DFT results

[PET-OMat-S (machine-learned potential)] orthorhombic In4GaAsP4 [Imm2, No. 44]: bulk modulus = 59 GPa
[hybrid DFT (HSE06)] tetragonal SrHfPd2 [P4/mmm, No. 123]: bulk modulus = 77 GPa
[hybrid DFT (HSE06)] cubic ScAg5 [F-43m, No. 216]: bulk modulus = 87 GPa
[PET-OMat-S (machine-learned potential)] rhombohedral Zr2WV3 [R-3m, No. 166]: bulk modulus = 135 GPa
[PET-OMAD-S (machine-learned potential)] rhombohedral KYIn2Cl6 [R3, No. 146]: bulk modulus = 16 GPa
[SevenNet-0 (machine-learned potential)] rhombohedral Mg2SiGeSe6 [R3, No. 146]: bulk modulus = 61 GPa
[DFT-PBEsol] TaNbSi2C4 [P3m1]: bulk modulus = 205 GPa
[DFT-PBEsol] orthorhombic BeHgZnSe3 [Imm2, No. 44]: bulk modulus = 64 GPa
[PET-OMAD-S (machine-learned potential)] cubic Mg4CuAg3Sb4 [P-43m, No. 215]: bulk modulus = 63 GPa
[optPBE-vdW] AgIn3As2S2 [P-4m2]: bulk modulus = 48 GPa
[DFT-PBEsol] monoclinic Cu2ZnAl2Se5 [Cm, No. 8]: bulk modulus = 71 GPa
[Stillinger-Weber (force field)] trigonal Hg2Zn4SeTe5 [P3m1, No. 156]: bulk modulus = 50 GPa
[PET-OMat-S (machine-learned potential)] BaGa2Ge2 [I4/mmm]: bulk modulus = 46 GPa
[MACE-MPA-0 (machine-learned potential)] monoclinic Zn2VO4 [C2/m, No. 12]: bulk modulus = 137 GPa
[DFT-PBEsol] cubic MgLu3O [Pm-3m, No. 221]: bulk modulus = 81 GPa
[DFT (LDA)] tetragonal RbKCaH4 [I4mm, No. 107]: bulk modulus = 26 GPa
[DFT-PBEsol] orthorhombic Hf2CuAl [Amm2, No. 38]: bulk modulus = 126 GPa
[DFT-PBEsol] tetragonal Sc4TiC4 [I4/m, No. 87]: bulk modulus = 134 GPa
[DFT (LDA)] rhombohedral Cs3Li3Sb2 [R-3m, No. 166]: bulk modulus = 15 GPa
[MACE-MPA-0+D3(BJ) (machine-learned potential)] orthorhombic Sb2SiO5 [Cmc21, No. 36]: bulk modulus = 75 GPa
[EAM (force field)] PtAgCu3 [R3m]: bulk modulus = 141 GPa
[DFT-PBEsol] tetragonal WMoRh2 [I4/mmm, No. 139]: bulk modulus = 310 GPa
[PET-OMat-S (machine-learned potential)] cubic ScHfAu2 [Fm-3m, No. 225]: bulk modulus = 123 GPa
[EAM (force field)] ZrAgAu4 [F-43m]: bulk modulus = 136 GPa